Simulation summary

HSE gives PbSbO$_{2}$Br (P2$_{1}$/m, #11) a mean bond length at the Br site for 10-fold coordination of 3.518 Å.